DFT results

According to r²SCAN, NbW5Mo2 [I4/mmm] has an atomic volume of 16.0 Å³ per atom.